{"compound": "V₃S₄Se₂", "space_group": "P3̄m1, No. 164", "system": "+1.5% [112̄0] uniaxial strain", "method": "PBE+D3(BJ)", "computed Eg [eV]": 0.00}
{"compound": "Mg₅AgAuZn₅", "space_group": "Pm, No. 6", "system": "biaxial ε∥ = -0.5%, (010) plane", "method": "GGA-PBEsol", "computed Eg [eV]": 0.00}